First-principles data

CdZnTe2 (Pmm2), -1% biaxial strain in the (001) plane
functional: PBEsol
calculated band gap: 0.8 eV